r2SCAN+rVV10 gives C5H4O3N2S2 (P-1) a bulk modulus K of 23 GPa.